## 2H-molybdenum diselenide (space group P6₃/mmc), Ca atom occupying a Mo lattice site (Ca_{Mo})
HSE06 results
remark: a further charge may be stable
most positive stable charge: 0.00 e

## adsorbate-free Mo(110), band of the C-O stretch of CO bonded to W (2 modes per cell) at the reacting site after the step W(CO)6 → W(CO)5* + CO*, computational cell 1.1 nm² in area
r2SCAN+rVV10 results
remark: such values missed their lab check in r2SCAN+rVV10; the product may have lower forms
minimum harmonic wavenumber among the band's modes: 2060 1/cm
highest harmonic frequency in the band: 2093 1/cm

## F-terminated α-Al₂O₃(0001) (10.2 F/nm²), reaction Al* + 3 F* + DME(g) → Al vacancy + AlF3(DME)(g) (DME = 1,2-dimethoxyethane) at a top Al atom (originally bonded to 3 F and 3 O), with surface reconstruction, 1.37 nm² surface cell
RPBE//r2SCAN+rVV10 results
remark: not checked against measurements; the surface has many rebuilt forms, and lower ones may exist
ΔE_overall per atom removed: 1.88 eV

## elementary step *SiH₂Cl → *SiH₂ + *Cl over Sc/Si-terminated ScSi(010) (lattice parameters ordered c < a < b)
r2SCAN+rVV10//rev-vdW-DF2 results
remark: the same calculation in rev-vdW-DF2 missed its lab check
activation barrier relative to the adsorbed reactant: 0.01 eV

## bixbyite In₂O₃(111) fluorinated to 10.1 F nm⁻², etch step *InF4 + HCl(g) → *InF4-Cl + H (on 1 F) (HCl splitting its H-Cl bond), simulation box with 1.78 nm² in-plane area
r2SCAN+rVV10 results
remark: the surface has many forms, and lower ones may exist; so low a frequency is only rough
lower-bound value of the transition structure's imaginary frequency: 89 1/cm

## beta-silicon nitride, complex formed by a N vacancy and an interstitial H atom (V_{N}–Hᵢ), 3-coordinate N site, mean N–Si bond length 1.73 Å, spin-only moments 1 μB (charge +1) and 0 μB (charge 0), charge 0 in a higher-lying local minimum
DD-r2SCAN results
remark: one charge is never the lowest (negative U); a lower electronic state was found; such barriers missed their lab check, and real ones can be far lower
Marcus barrier for conduction-band electron capture by the +1 charge state: 1.42 eV
height of the crossing point above the initial-state minimum in the configuration coordinate diagram, hole capture at q = 0: 0.25 eV
Marcus barrier for valence-band hole capture by the 0 charge state: 0.13 eV

## added Ru atom in a-La₂Hf₂O₇, charge state +1, averaged over cells
r²SCAN results
remark: a learned potential made the glass
Bader charge on the ruthenium (Ru) atom before migration: 0.65 e
total spin magnetic moment at the initial NEB endpoint: 1 μB
dNN(Ru) in the initial state of migration: 2.01 Å
lattice strain energy of the amorphous network before the migration jump: 1.59 eV

## wurtzite zinc oxide, complex formed by an Ag atom occupying a Zn lattice site and an interstitial Li atom (Ag_{Zn}–Liᵢ), charge +1, Cs symmetry, local vibrational mode: the 2nd highest of 5
r²SCAN results
remark: its lab check passed, but had no case like this; may lie within the host's longitudinal optical band
harm. freq.: 598 1/cm
ω_harm (⁶Li substituted for ⁷Li at the defect Li): 607 1/cm

## the transition state of the gas-phase ligand exchange TaH3Cp2 + AlCl3 → TaH2Cp2Cl + AlHCl2, singlet path
ωB97X-D3(BJ) results
d(Al–H) of the forming bond: 1.60 Å
Al–H Mayer bond order (forming bond): 0.61

## the aqueous oxidation of the Si-Ge bond of Si(GeH3)(OH)2-GeH3 (a cluster model of SiGe) by HO2⁻, no further explicit waters, etchant at 1 mol/L, multistep oxidation
DLPNO-CCSD(T)/CBS//B3LYP-D4 plus ωB97M-V/SMD solvation results
remark: this method missed its lab check; with so few waters the separated reactants lie too high, so the etchant seems too reactive
Gibbs free energy of the reactant complex relative to the separated reactants at 25 °C: -30.7 kJ mol⁻¹
Gibbs energy of activation for TS1 measured from the separated reactants (Si-O formation and H transfer, 25 °C): 5.7 kJ mol⁻¹
Gibbs free energy of the intermediate (adduct) relative to the separated reactants at 25 °C: -43.6 kJ mol⁻¹
free energy of the second transition state (formation of the Ge-O bond, cleavage of the Si-Ge and O-O bonds and hydrogen transfer) with respect to the isolated reactants at 25 °C: -30.0 kJ mol⁻¹
Gibbs free energy change from the separated reactants to the product complex at 25 °C: -506.5 kJ mol⁻¹

## amorphous Ga2O3, O atom (bonded to 4 Ga; to 3 Ga without the defect; 3.15 Å from the defect) at an O vacancy holding two H (charge +2; as one H on metal and a hydroxyl; the missing O was bonded to 3 Ga; nearest metals Ga at 1.9 Å, Ga at 2.3 Å, Ga at 2.5 Å, Ga at 2.7 Å and Ga at 2.9 Å)
LAK on r2SCAN geometries results
remark: such values missed their lab check; a learned potential made the glass
nuclear quadrupole coupling constant C_Q of ¹⁷O: -1.95 MHz

## amorphous organosilica (SiCOH) with a quarter of its siloxane linkages replaced by Si-CH₂-Si (represented by Si₃₂C₁₆O₄₈H₃₂), reaction Si-C + CH3OH → Si-OCH3 + H-C of one molecule with one Si-C bond, averaged over 3 representative bonds
PBE0-D3(BJ) on r2SCAN+rVV10 geometries results
remark: the same calculation in r2SCAN+rVV10 missed its lab check on reaction energies; the glass is a bond-switching model
net reaction energy E_rxn (reference: molecule in vacuum and empty glass matrix, negative values favorable): -0.22 eV